Calculated properties

compound, space group, system, theory, surface energy per unit area [J m⁻²]
La16MoPd15Sb32, I-42m, (101) surface, r2SCAN+rVV10, 1.02